Calculations on rhombohedral TiSi₅C₆ (space group R3) with r²SCAN yield an atomic volume of 11 A^3/atom. With optB88-vdW, we obtain for tetragonal TaNb₂W₃ (space group P4/mmm) an atomic volume of 17 A^3/atom.